Computed values

tetragonal Pb4SnS5 (#139) by r²SCAN+rVV10 => ΔEf -0.62 eV per atom
C6H5N3 (Pna21), (100) surface by DFT-r2SCAN => γ_surf 0.04 J m⁻²
cubic Fe7Rh (#229), (211) slab by DFT-r2SCAN => γ_surf 2.54 J m⁻²
monoclinic SrTiGeO5 (#14) by r²SCAN, with faces that a learned potential relaxed and DFT didn't => E_form of a 5 nm particle from MLFF-relaxed slabs not re-relaxed in DFT -2.738 eV per atom
hexagonal UCoSn (#189) by DFT-r2SCAN => bulk modulus K 108 GPa
tetragonal Fe2Co2Al7 (#139) by DFT-r2SCAN (remark: the magnetic order is undecided) => max. atomic moment 0.86 μ_B, spontaneous magnetization 0.00 T, magnitude of the spin polarization at the Fermi level 0.00 %, energy change from FM to the most stable non-FM ordering -2 meV per magnetic atom
rhombohedral iron iodine boracite (Fe3B7O13I) (#161) by a learned potential, on slabs that it relaxed and DFT didn't => area-weighted surface energy of the Wulff shape (MLIP-relaxed slabs, no DFT relaxation) 1.20 J m⁻², Wulff area fraction of the main facet family from slabs relaxed with a machine-learning potential but not with DFT 19 %, flatness of the Wulff construction from slabs optimized with a machine-learned interatomic potential and not with DFT 1, equilibrium crystal shape (ECS) elongation from MLFF-relaxed slabs without DFT relaxation 1, equilibrium morphology sphericity (slabs optimised by ML potential, not by DFT) 0.968
hexagonal Ni2BiTe (#187) by r²SCAN+rVV10 => mass density 10.22 g/cm³, energy relative to competing phases 26 meV per atom, energy of cohesion 3.82 eV per atom, density of states at the Fermi energy 0.62 per eV per atom
tetragonal LaRhPdGe2 (#119), (001) slab by the study of adsorption in HSE06+D4 (starting from r²SCAN's structures) => E_ads of CO (HSE06+D4) -1.218 eV
tetragonal VPt8 (#139) by r²SCAN, with faces that a learned potential relaxed and DFT didn't => E_form of a 5 nm particle from MLFF-relaxed slabs not re-relaxed in DFT -0.002 eV per atom
monoclinic Sr3Ta2O8 (#15) by an optimally tuned hybrid (PBE-based, with a spin-orbit correction) => calculated energy difference ΔEg between the smallest direct and fundamental band gaps using the optimally tuned (OT) hybrid 0.00 eV
monoclinic Ba5Zn2(BO3)4F2 (#15) by DFT-HSE06 => ΔEf -2.80 eV per atom
indium phosphide (InP), H in an interstitial position (H_i) by r²SCAN, against HSE06's band edges => donor energy level below the bottom of the conduction band 0.19 eV, deepest defect energy level (above the VBM or below the CBM, whichever is closer) 0.19 eV, EA − EV 1.16 eV, formation energy of H_i⁺ at the VBM 1.07 eV
monoclinic Cs2Th3Te6 (#12) by DFT-PBEsol => bulk modulus K 24 GPa
cubic Sc3Ru4Al (#229) by DFT-r2SCAN => volume per atom 15.5 Å³/atom
monoclinic Zr5TaN6 (#12), (131) slab by DFT-r2SCAN => γ_surf 1.50 J m⁻²
CaFe2O4-type NaTi2O4 by DFT-r2SCAN => elongation of the Wulff shape 1.14, ECS flatness 1.09, fraction of the Wulff shape covered by the predominant {hkl} family 27 %, mean surface energy of the equilibrium morphology 1.022 J m⁻², ΔEf (5 nm particle) -2.943 eV per atom, Wulff shape sphericity Ψ 0.92
ScHf2Sb (Cmcm), (010) surface by DFT-r2SCAN (remark: on (010), with the saddle 0.04 eV below the gas) => r2SCAN activation energy for H2O dissociation from the gas phase 0.00 eV
monoclinic Fe3Ni3B2 (#4) by DFT-r2SCAN => mass density 7.88 g/cm³, energy relative to competing phases 66 meV per atom, energy of cohesion 5.21 eV per atom, density of states at the Fermi energy 0.56 per eV per atom
LiMg8Ge4 (Pm-3m) by r²SCAN+rVV10 => ΔEf -0.28 eV per atom
triclinic Mg7PtMo16O32 (#1) by r²SCAN+U => calculated band gap 0.62 eV
tetragonal Mg2GeN2 (#135), (001) slab by DFT-r2SCAN => γ_surf 0.90 J m⁻²
hexagonal ThZn2 (#191) by r²SCAN+rVV10 => mass density 9.52 g/cm³, energy relative to competing phases 19 meV per atom, energy of cohesion 3.53 eV per atom, density of states at the Fermi energy 1.02 per eV per atom
In2BiTe (R-3m) by r²SCAN+rVV10 => ΔEf -0.19 eV per atom